Calculated properties

formula, symmetry, functional, calculated Eg^dir [eV]
Al5B2N7, R3m, DFT (LDA), 3.793